BaSr2CaTa2O9 (P-3m1) by r2SCAN+D3(BJ) (remark: doubtful: the cell and its end members may not have kept one structure) → excess enthalpy over a mechanical mixture of P-3m1 Ba3CaTa2O9 and P-3m1 Sr3CaTa2O9 8.782 meV/atom